Compound	Case	Theory	Remark	Result
pristine TiN(100)	surface Ti atom (bonded to 5 N, and to Cl of the adsorbate; 0.1 Å above the adsorbate-free surface's top heavy atom) beside adsorbed atomic Cl, areal coverage of 0.86 per square nanometer	PBEsol ΔSCF on r2SCAN+rVV10 geometries	its lab check passed, but had no case like this; its calibration, in a metal, may not carry over	binding energy of the Ti 2p3/2 photoemission line (zero at the Fermi level, calibrated using one measured line) 455.19 eV
clean (001) face of TiSi2 in the C54 structure	surface Ti atom (bonded to 8 Si, and to C of the adsorbate; 0.1 Å above the adsorbate-free surface's top heavy atom) beside intact adsorbed MgCp2, areal coverage of 0.64 per square nanometer	r2SCAN ΔSCF on r2SCAN+rVV10 geometries	its lab check passed, but had no case like this; the thin slab distorts; the surface is metastable, as it has a lower form; partly dissociated, with a bond stretched by over 18%; its calibration, in a metal, may not carry over	binding energy of the Ti 2p3/2 photoemission line (zero at the Fermi level, calibrated using one measured line) 454.08 eV
(010)-oriented monoclinic HfO2 between two (001)-oriented TiN electrodes	Ti atom (bonded to 5 N at 2.01 to 2.24 Å and 1 O at 2.19 Å; in the electrode's outer plane) in a stack	LAK ΔSCF on r2SCAN geometries	atoms' shifts narrowly missed their lab check; one small model of the interface; the stack has a lower, rebuilt form	titanium 2p3/2 photoelectron binding energy Eb below the Fermi level, calibrated to one experimental reference line 455.02 eV; Ti 2p BE shift vs. the electrode-interior average 0.05 eV
hydroxylated anatase TiO2(001), with 4.7 terminal OH per nm²	surface Ti atom (bonded to 4 O, and to O of the adsorbate; 1.5 Å below the adsorbate-free surface's top heavy atom) beside the adsorbed product of the step OH* + CF3COOH → O2CCF3* + H2O, coverage 0.78 per nm²	PBEsol ΔSCF on r2SCAN+rVV10 geometries	its lab check passed, but had no case like this; the real surface's full reconstruction is left out; its calibration, in a metal, may not carry over; the product may have lower forms; less sure for a transition metal in a compound	titanium 2p3/2 ionisation energy referred to the adsorbate-free surface's vacuum level after calibration against a single measured line 462.98 eV